Se_Zr defect in a free-standing 1T-ZrSe2 monolayer was studied in r2SCAN+rVV10 + SOC (remark: such values missed their lab check), where its transition level above valence band (+2/0) equals -0.73 eV, its transition level below conduction band (+2/0) equals 1.42 eV, its transition level relative to the vacuum level (+2/0) equals -6.56 eV, its transition level above valence band (0/-2) equals 0.93 eV, its transition level below conduction band (0/-2) equals -0.24 eV and its transition level relative to the vacuum level (0/-2) equals -4.90 eV.

Boron-site calcium in hexagonal boron nitride was studied in DD-RSH-CAM (remark: this method missed its lab check), where its transition level above valence band (+1/0) equals 1.92 eV, its transition level below conduction band (+1/0) equals 4.81 eV, its transition level above valence band (0/-1) equals 3.00 eV and its transition level below conduction band (0/-1) equals 3.73 eV.

Interstitial Ta in Si2ON2 in Cmc21 was studied in r2SCAN with HSE06 band edges (remark: a lower state may be missing; spin-orbit coupling matters here, and is left out; less sure for a partly filled d or f shell; the host's gap may be too narrow), where its transition level above valence band (0/-1) equals 4.50 eV, its transition level below conduction band (0/-1) equals 2.11 eV, its transition level above valence band (-1/-2) equals 5.57 eV and its transition level below conduction band (-1/-2) equals 1.04 eV.

Within DD-r2SCAN, zirconium-site rhodium in baddeleyite (zirconia) (in its lowest form at each charge) (remark: not checked against measurements) is found to have a transition level above valence band (0/-1) of 2.17 eV, a pressure coefficient of the transition level's height above the valence band (0/-1) of 11 meV/GPa and a pressure coefficient of the transition level's depth below the conduction band (0/-1) of -9 meV/GPa.

Ge on Ga's site in free-standing monolayer GaS was studied in rev-vdW-DF2 (remark: such values missed their lab check), where its transition level above valence band (+1/0) equals 1.50 eV, its transition level below conduction band (+1/0) equals 0.93 eV, its transition level relative to the vacuum level (+1/0) equals -4.94 eV, its transition level above valence band (0/-1) equals 2.05 eV, its transition level below conduction band (0/-1) equals 0.38 eV and its transition level relative to the vacuum level (0/-1) equals -4.40 eV.

interstitial Ga in organosilicate glass (SiCOH) with a CH3/Si ratio of 2/3 (mean over cells' lowest sites) was studied in HSE06 on r2SCAN geometries (remark: not checked against measurements; the glass is a bond-switching model), where its transition level above valence band (+2/+1) equals 0.22 eV and its transition level above valence band (+1/0) equals 5.05 eV.

Within HSEsol, a defect pair of nitrogen-site fluorine and gallium-site lithium in wurtzite gallium nitride in P63mc (in its lowest form at each charge) (remark: not checked against measurements) is found to have a transition level above valence band (+1/0) of 0.26 eV, a pressure coefficient of the transition level's height above the valence band (+1/0) of -11 meV/GPa and a pressure coefficient of the transition level's depth below the conduction band (+1/0) of 47 meV/GPa.

free-standing 2H-WSe2 monolayer with an adsorbed In atom was studied in HSE06 (remark: such values missed their lab check), where its transition level above valence band (+1/0) equals 1.49 eV, its transition level below conduction band (+1/0) equals 0.58 eV, its transition level relative to the vacuum level (+1/0) equals -3.98 eV, its transition level above valence band (0/-1) equals 2.30 eV, its transition level below conduction band (0/-1) equals -0.22 eV and its transition level relative to the vacuum level (0/-1) equals -3.18 eV.

Within dielectric-dependent range-separated hybrid r2SCAN, free-standing 2H-WS2 monolayer with an adsorbed Ni atom (remark: such values missed their lab check) is found to have a transition level above valence band (+1/0) of 0.63 eV, a transition level below conduction band (+1/0) of 2.29 eV and a transition level relative to the vacuum level (+1/0) of -5.80 eV.

A defect pair of a hydrogen interstitial and an oxygen interstitial in quartz (silica) in P3221 (net spin 1 μB at charge 0 and 0 μB at charge -1, in a metastable form at charge 0) was studied in DD-r2SCAN, where its transition level above valence band (0/-1) equals 4.59 eV and its transition level below conduction band (0/-1) equals 5.99 eV.

Silicon-site technetium in zinc-blende SiGe in F-43m (an ordered alloy, net spin 2 μB at charge +1 and 1 μB at charge 0) was studied in HISS (remark: this method missed its lab check), where its transition level above valence band (+1/0) equals 0.25 eV and its transition level below conduction band (+1/0) equals 1.10 eV.

Gallium-site nickel in β-gallium oxide in C2/m (in its lowest form at each charge) was studied in r2SCAN (remark: not checked against measurements), where its transition level above valence band (+1/0) equals 0.78 eV, its pressure coefficient of the transition level's height above the valence band (+1/0) equals 16 meV/GPa and its pressure coefficient of the transition level's depth below the conduction band (+1/0) equals 29 meV/GPa.

Within HISS, oxygen-site arsenic in monoclinic hafnium oxide in P21/c (on the O site with 4 Hf neighbours at a mean 2.20 Å, net spin 0 μB at charge +5 and 1 μB at charge +4, in a metastable form at charge +5) (remark: it has rearranged away from the named sites; one charge is never the lowest (negative U); an unsure charge correction; this method missed its lab check) is found to have a transition level above valence band (+5/+4) of 2.05 eV and a transition level below conduction band (+5/+4) of 4.53 eV.

Within HSE06 on r2SCAN geometries, an extra Ga atom in amorphous silicon oxycarbide with 9% C and no H (mean over cells' lowest sites) (remark: not checked against measurements; the glass is a bond-switching model) is found to have a transition level above valence band (+1/0) of 3.91 eV.

Aluminum-site carbon in wurtzite aluminum nitride in P63mc (in its lowest form at each charge) was studied in HSE06 (remark: not checked against measurements), where its transition level above valence band (0/-1) equals 4.02 eV, its pressure coefficient of the transition level's height above the valence band (0/-1) equals 7 meV/GPa and its pressure coefficient of the transition level's depth below the conduction band (0/-1) equals 37 meV/GPa.

A defect pair of arsenic-site oxygen and a vacancy on the gallium sublattice in zinc-blende gallium arsenide (in its lowest form at each charge) was studied in HSE06, where its transition level above valence band (0/-1) equals 0.26 eV, its pressure coefficient of the transition level's height above the valence band (0/-1) equals -8 meV/GPa and its pressure coefficient of the transition level's depth below the conduction band (0/-1) equals 126 meV/GPa.